{"formula": "mercuric iodide/hafnium disulfide heterobilayer", "xc": "HSE06 with r2SCAN's spin-orbit shift", "theoretical bandgap of HfS2 [eV]": 2.01, "theoretical bandgap of HgI2 [eV]": 2.56}
{"formula": "calcium hydroxide/In2Se3-tet heterobilayer", "xc": "HSE06 with r2SCAN's spin-orbit shift", "theoretical bandgap of In2Se3-tet [eV]": 1.50, "theoretical bandgap of Ca(OH)2 [eV]": 5.13}
{"formula": "scandium oxybromide/arsenene heterobilayer", "xc": "HSE06 with r2SCAN's spin-orbit shift", "theoretical bandgap of arsenene [eV]": 2.12, "theoretical bandgap of ScOBr [eV]": 4.83}
{"formula": "molybdenum diselenide/PtTeSe heterobilayer", "xc": "HSE06 with r2SCAN's spin-orbit shift", "theoretical bandgap of PtTeSe [eV]": 1.13, "theoretical bandgap of MoSe2 [eV]": 1.79}
{"formula": "ZrNBr on GaS", "xc": "HSE06 with r2SCAN's spin-orbit shift", "theoretical bandgap of GaS [eV]": 3.30, "theoretical bandgap of ZrNBr [eV]": 2.58}
{"formula": "hafnium disulfide/magnesium thioaluminate heterobilayer", "xc": "HSE06 with r2SCAN's spin-orbit shift", "theoretical bandgap of MgAl2S4 [eV]": 3.02, "theoretical bandgap of HfS2 [eV]": 2.01}
{"formula": "MgI2 on antimonene", "xc": "HSE06 with r2SCAN's spin-orbit shift", "theoretical bandgap of antimonene [eV]": 1.47, "theoretical bandgap of MgI2 [eV]": 4.25}
{"formula": "MoTe2 on In2Se3-oct", "xc": "HSE06 with r2SCAN's spin-orbit shift", "remark": "unreliable, as it has next to no gap", "theoretical bandgap of In2Se3-oct [eV]": 1.50, "theoretical bandgap of MoTe2 [eV]": 1.37}
{"formula": "Sb2Te3 on PtO2", "xc": "HSE06 with r2SCAN's spin-orbit shift", "theoretical bandgap of PtO2 [eV]": 3.43, "theoretical bandgap of Sb2Te3 [eV]": 0.718}
{"formula": "platinum disulfide/mercuric iodide heterobilayer", "xc": "HSE06 with r2SCAN's spin-orbit shift", "theoretical bandgap of HgI2 [eV]": 2.56, "theoretical bandgap of PtS2 [eV]": 2.62}
{"formula": "W0.5Mo0.5Se2/WSSe heterobilayer", "xc": "HSE06 with r2SCAN's spin-orbit shift", "theoretical bandgap of WSSe [eV]": 1.90, "theoretical bandgap of W0.5Mo0.5Se2 [eV]": 1.76}
{"formula": "W0.25Mo0.75Se2/zirconium disulfide heterobilayer", "xc": "HSE06 with r2SCAN's spin-orbit shift", "theoretical bandgap of ZrS2 [eV]": 1.98, "theoretical bandgap of W0.25Mo0.75Se2 [eV]": 1.78}